HSE06-D3(BJ)//r2SCAN+rVV10 gives the reaction Ge-H* + Ru(tmm)(CO)3 → Ge-Ru(CO)3(tmm·H)* (Ru(tmm)(CO)3 = tricarbonyl(trimethylenemethane)ruthenium) on Si0.5Ge0.5(100)-(2×1), with one H on each dimer atom (1.22 nm² cell) (remark: r2SCAN+rVV10 missed its lab check on barriers; from a constrained structure, not a true saddle; one random arrangement of the alloy) a reaction barrier from the adsorbed state of 1.37 eV and a transition-state level, with the zero of energy at the separated reactants of 0.82 eV.
DFT (LDA) gives a 5-layer stack of WSe2 in AbA BcB CbC BcB CbC stacking (sites lettered from the bottom, anions in capitals) (remark: not checked against measurements) a valence band edge referenced to the upper vacuum level of -5.072 eV and a CBM energy referenced to the top-surface vacuum level of -4.127 eV.
ωB97M-V//ωB97X-D3(BJ) gives the gas-phase dissociation SnCpCl3⁻ → SnCpCl2 + Cl⁻ (remark: not checked against measurements) a fragmentation energy at 0 K of 2.08 eV.
r2SCAN on r2SCAN+rVV10 geometries gives a Cl atom (bonded to Ti of the surface; one of 2 alike) of reacted SiH2Cl2 (split into SiH2 (on Si and Ti) and 2 × Cl (on Ti)) on bare (001) surface of C54-TiSi2 (coverage 0.64 per nm²) (remark: the thin slab distorts; the surface is metastable, as it has a lower form; other products may be lower) a ground-state q_Bader(Cl) of -0.63 e, a Bader charge of Cl with the core hole (hole charge included) of -0.01 e and a Bader electrons gained by the adsorbate upon core-hole creation (overestimates the charge transfer) of 0.54.
ωB97M-V//ωB97X-D3(BJ) gives gaseous ZnCl(OEt) (name: chloro(ethoxo)zinc) (remark: not checked against measurements) an ionization energy without geometry relaxation of 9.87 eV, an adiabatic ionization energy of 9.48 eV, an adiabatic electron affinity EA_ad of 0.77 eV and an anion VDE of 2.13 eV.
r2SCAN+rVV10 predicts that CH2F2 on unpassivated, bare Ir(111) (coverage 0.98 per nm², intact) has a slab deformation energy of 0.00 eV, an adsorbate distortion energy of 0.00 eV, an adsorbate-surface interaction energy relative to the deformed fragments of -0.33 eV, a ΔE_c,nl on adsorption (nonlocal dispersion term) of -0.21 eV, a ΔZPVE upon adsorption of 0.01 eV and a largest harmonic wavenumber of the adsorbed species of 3096 cm^-1.
r2SCAN+rVV10 on rescaled rev-vdW-DF2 geometries gives subsurface interstitial O under the Al-terminated Al3Ti(110) surface (the most weakly bound atom of an adsorbed layer of 5.7 O atoms/nm² (4 per cell), with the others left on the surface, most stable site up to 2.15 Å deep) (remark: the same calculation in rev-vdW-DF2 missed its lab check on pure metals; reference state: metastable, as a structure with another adatom moved lies lower) an energy relative to the O adatom of 0.39 eV.
ωB97M-V//ωB97X-D3(BJ) gives MoOBr⁻ formation by gas-phase elimination of atomic O from MoO2Br⁻ (remark: not checked against measurements; a ground state's spin is unsure) a fragmentation energy at 0 K of 7.14 eV.
DFT-PBEsol gives CaZrO3 (perovskite) ((111) film at +2% biaxial strain, space group P21/c, pseudocubic axes a ≤ b ≤ c) (remark: not checked against measurements) a lattice parameter a of 4.004 angstrom, a unit-cell edge length b of 4.004 angstrom, a c of 4.040 angstrom, a volume per f.u. of 64.70 Å3, a mean interoctahedral B–X–B bond angle of 145.4 ° and a largest absolute difference between a cell angle and 90° of 1.9 °.
r2SCAN+rVV10 gives the reaction O-H* + Ru(EtCp)(NC4H4) → O-Ru(EtCp)* + pyrrole (Ru(EtCp)(NC4H4) = (ethylcyclopentadienyl)(pyrrolyl)ruthenium) on model SiOCH: methylated a-SiO2, 2.8 Si-CH3 nm⁻², 1.4 OH nm⁻² (1.45 nm² cell) (remark: this method missed its lab check on barriers; one patch of a glass that a learned potential made; the slab may have a lower form) a reaction barrier from the adsorbed state of 1.21 eV and a transition-state level, with the zero of energy at the separated reactants of 0.15 eV.
PBEsol on HSE06 geometries predicts that Fe_i in wurtzite gallium(III) nitride (charge +2, spin 2, about Cs symmetry, nucleus: Ga with 4 N at 1.93 to 1.98 Å, 4.06 Å from the atom with the most spin, mean of 2 alike) (remark: the isotropic part lacks core polarization) has an isotropic hf interaction constant a of ⁶⁹Ga of 28.2 MHz and an anisotropic part (A∥ − a_iso)/2 of the ⁶⁹Ga hyperfine interaction of 2.06 MHz.
ωB97M-V//ωB97X-D3(BJ) predicts that the reaction GeBr2I2(g) + e⁻ → GeBrI2⁺(g) + Br(g) + 2e⁻ (remark: not checked against measurements) has a thermochemical threshold at 0 K of 10.68 eV.
HISS predicts that V_O near the a-Al2O3/a-InGaZnO4 interface (1.2 Å into the amorphous Al2O3 from interface 1) (remark: one site in one model; one charge is only metastable; includes a wider rearrangement of the stack; a lower structure may be missing; the same calculation in HSE06 missed its lab check) has a +2/+1 trap level above the valence band edge of amorphous InGaZnO4 of 4.78 eV and a +2/0 trap level above the valence band edge of amorphous InGaZnO4 of 3.86 eV.
DFT (r2SCAN) predicts that an O atom (neighbours Zn at 1.95 Å (which has 4 O), Zn at 2.01 Å (4 O), Zn at 2.08 Å (4 O), Ga at 2.10 Å (4 O); 2.51 Å from the defect) at an O vacancy (charge +1; the missing O was bonded to 2 In, 1 Ga and 1 Zn; nearest metals Ga at 1.8 Å, In at 2.3 Å, In at 2.4 Å, Zn at 2.5 Å and Ga at 3.2 Å) in amorphous InGaZnO_x (In/Ga/Zn molar ratio 2/1/3) (remark: a learned potential made the glass; it may ionize in a larger cell; this form is never the stable one in HSE06) has a site-projected s spin magnetisation (PAW sphere) of 0.006 electrons and a p spin population ρ_p inside the atom's PAW sphere of 0.030 electrons.
r2SCAN ΔSCF predicts that the (F_i–F_i) defect complex in indium gallium zinc oxide [P2/m] (Ga and Zn ordered in rows, charge -2, on the O site with 2 Ga at 1.90 Å and 2 Zn at 1.99 to 2.34 Å, atom: O with 1 Ga at 1.81 Å and 2 Zn at 1.97 to 2.00 Å, part of the defect) (remark: such values missed their lab check) has an O 1s BE shift referenced to the mean over O sites in the pristine host of -1.96 eV, an O 1s BE shift due to initial-state effects, relative to the pristine bulk value averaged over O sites of -2.10 eV and a final-state contribution to the O 1s core-level shift relative to the average over O sites in the perfect crystal of 0.14 eV.
DFT (r2SCAN) predicts that the Cu adatom on Al-terminated θ-CuAl2(211) (ideal cut, lowest-energy termination) (remark: not checked against measurements; a lower path may exist; this ideal face wouldn't be stable in equilibrium) has a Vineyard attempt frequency along [-111] of 11 THz and an unstable-mode frequency at the saddle point, [-111] hop (magnitude) of 1.2 THz.